ReFe2Si (space group Fm-3m) by WC → net spin moment 0.7 Bohr magnetons per atom
pyrophanite (manganese(II) titanate), (0001) biaxial strain, ε = -4.5% by LDA → net spin moment 0.0 Bohr magnetons per atom
monoclinic V$_{3}$TiO$_{8}$ (space group P2/m, #10) by HSE06 → net spin moment 0.2 Bohr magnetons per atom
tetragonal CrN (chromium mononitride) (space group I4/mmm, #139) by PBE → net spin moment 0.0 Bohr magnetons per atom